cubic diamond (carbon), O_C–Sn_C, spin-1/2 center with charge +1, near-Cs symmetry by hybrid DFT (HSE06) → net unpaired spin on all carbon atoms combined 0.90 electrons, net unpaired spin on all oxygen atoms combined 0.09 electrons, net unpaired spin on all tin atoms combined 0.01 electrons
4H-silicon carbide, Cl_C–Ga_Si, 4H polytype, q = +1, S = 1/2, C(h)–Si(h) pair, ≈Cs point group by PBEsol on HSE06 geometries → net unpaired spin on all carbon atoms combined 0.30 electrons, net unpaired spin on all chlorine atoms combined 0.02 electrons, net unpaired spin on all gallium atoms combined 0.00 electrons, net unpaired spin on all silicon atoms combined 0.67 electrons
β-gallium oxide, C_O–Mg_Ga, spin-1/2 center with net charge +2 and roughly C1 symmetry, on the oxygen site surrounded by 3 Ga at 1.91 Å on average and the gallium site surrounded by 6 O at 2.00 Å on average by PBEsol on HSE06 geometries → net unpaired spin on all carbon atoms combined 0.58 electrons, net unpaired spin on all gallium atoms combined 0.11 electrons, net unpaired spin on all magnesium atoms combined 0.01 electrons, net unpaired spin on all oxygen atoms combined 0.29 electrons